Computed values

crystal, space group, theory, result
Ca5Zn2Sn, "I4/mcm, tetragonal", r2SCAN meta-GGA, field gradient Vzz (Zn) -2.02 ×10²¹ V/m²; field gradient's asymmetry (Zn) 0.05; quadrupole coupling size (Zn) 5.95 MHz; highest NQR line (Zn) 1.78 MHz; field gradient Vzz (Sn) 2.85 ×10²¹ V/m²; field gradient's asymmetry (Sn) 0.00
CaLaON, "P4/mmm, tetragonal", r2SCAN meta-GGA, field gradient Vzz (Ca) -4.28 ×10²¹ V/m²; field gradient's asymmetry (Ca) 0.00; quadrupole coupling size (Ca) 4.22 MHz; highest NQR line (Ca) 0.905 MHz; field gradient Vzz (La) 9.67 ×10²¹ V/m²; field gradient's asymmetry (La) 0.00